Computed values

Calculations on Al<sub>2</sub>ZrO<sub>5</sub> (Cmcm, #63) with HSE yield a CBM effective mass of 1.28 m0.
With rVV10, we obtain for PbGeI<sub>4</sub> (C2/m, #12) a CBM effective mass of 0.31 m0.
With r²SCAN, we obtain for In<sub>3</sub>GaBP<sub>2</sub>As<sub>3</sub> (C2, #5) a CBM effective mass of 0.08 m0.
With EV93, we obtain for Au<sub>3</sub>TaSe<sub>2</sub>S<sub>2</sub> (Cmm2, #35) a CBM effective mass of 0.25 m0.
With rSCAN, we obtain for In<sub>2</sub>HfSiO<sub>7</sub> (Cm, #8) a CBM effective mass of 0.42 m0.
With r²SCAN, we obtain for KGeH<sub>3</sub> (P2<sub>1</sub>/m, #11) a CBM effective mass of 0.61 m0.
Calculations on ordered BeSe<sub>0.5</sub>Te<sub>0.5</sub> (I-42d, #122) with WC yield a CBM effective mass of 0.30 m0.
Calculations on ThPbI<sub>2</sub>Br<sub>4</sub> (Cc, #9) with GGA-PBEsol (remark: doubtful) yield a CBM effective mass of 0.89 m0.
With GGA-PBEsol, we obtain for Cs<sub>2</sub>BaCdHgS<sub>4</sub> (Cm, #8) a CBM effective mass of 0.29 m0.
Calculations on ordered K<sub>0.5</sub>Na<sub>0.5</sub>C (Pnma, #62) with GGA-PBEsol yield a CBM effective mass of 1.37 m0.
Calculations on MgPb<sub>4</sub>S<sub>2</sub>Se<sub>3</sub> (R3m, #160) with vdW-DF2 yield a CBM effective mass of 0.26 m0.
Calculations on a sheet of Mg2VI6 (C2/m) (2 layers) with HSE06+D3(BJ) (remark: doubtful) yield a CBM effective mass of 1.36 m0.
With DFT-LDA, we obtain for ordered Na<sub>0.25</sub>Li<sub>0.75</sub>HSe (P2, #3) a CBM effective mass of 0.35 m0.
With r²SCAN, we obtain for ordered RbTe<sub>0.5</sub>Se<sub>0.5</sub>S<sub>2</sub> (P1, #1) a CBM effective mass of 0.82 m0.
Calculations on BaSbO3 (C2/m) with GGA-PBEsol (remark: doubtful) yield a CBM effective mass of 0.27 m0.
With mBJ, we obtain for Hg<sub>2</sub>SO<sub>4</sub> (P2/c, #13) a CBM effective mass of 0.46 m0.
With r²SCAN, we obtain for InAlBP3 (P3m1) a CBM effective mass of 0.22 m0.
With r2SCAN+rVV10, we obtain for InAlGaAs<sub>2</sub>Sb (P1, #1) a CBM effective mass of 0.07 m0.
With DFT-LDA, we obtain for ordered Zn<sub>0.625</sub>Cd<sub>0.375</sub>S<sub>0.25</sub>Se<sub>0.5</sub>Te<sub>0.25</sub> (Cm, #8) (remark: doubtful: the gap is so narrow that the bands may be inverted) a CBM effective mass of 0.06 m0.
With r²SCAN, we obtain for ordered BiSb<sub>2</sub>O<sub>4</sub>Br<sub>0.5</sub>Cl<sub>0.5</sub> (I4/mmm, #139) a CBM effective mass of 0.30 m0.
Calculations on VSeSH (Pm) with r2SCAN+rVV10 (remark: doubtful) yield a CBM effective mass of 0.89 m0.
With r²SCAN, we obtain for ordered Cs<sub>1.5</sub>KLi<sub>0.5</sub>Bi (R-3m, #166) a CBM effective mass of 0.16 m0.
Calculations on Ca3V2O8 (C2/m) with vdW-DF3-opt2 yield a CBM effective mass of 1.88 m0.
Calculations on ordered Sr<sub>0.5</sub>Ca<sub>1.5</sub>SCl<sub>2</sub> (Pm, #6) with HSE06+D3(BJ) yield a CBM effective mass of 0.69 m0.